Simulation summary

SiO2 (space group P6322) was studied in PBE+D3, where its electron band mass equals 0.57 m_e. In experiments on SiO2 (amorphous), the electron mass is 0.5 m_e (film, tunnelling effective mass, thermally grown thin oxide, Fowler-Nordheim tunnelling).

Zn₄Ta₂O₉ (space group P3̄c1) (-0.5% biaxial strain in the (0001) plane) was studied in r2SCAN, where its electron band mass equals 0.54 m_e.

Within PBE, YScAlN₃ (space group P3m1) (+0.8% uniaxial strain along [1-100]) (remark: doubtful) is found to have an electron band mass of 0.30 m_e.

Mg₂SnSiN₄ (space group C2) (+1.2% biaxial strain in the (001) plane) was studied in r2SCAN, where its electron band mass equals 0.27 m_e.

GaSc₂BN₄ (space group Pm) (on the lattice of GaAl2BN4) was studied in LDA, where its electron band mass equals 0.63 m_e.

Within PBE, AgBiF₄ (space group R3̄m) is found to have an electron band mass of 0.77 m_e.

Within r2SCAN, wurtzite BP (+1% biaxial strain in the (0001) plane, other dimensions held) (remark: doubtful) is found to have an electron band mass of 0.34 m_e. Experiment gives unstrained BP (zincblende, F-43m) an electron mass of 0.67 m_e (300 K).

Within PBE+D3, zinc-blende GaAs (space group F4̄3m) (remark: doubtful: the gap is so narrow that the bands may be inverted) is found to have an electron band mass of 0.02 m_e. Experimentally, GaAs (F-43m) has an electron mass of 0.068 m_e (Γ valley).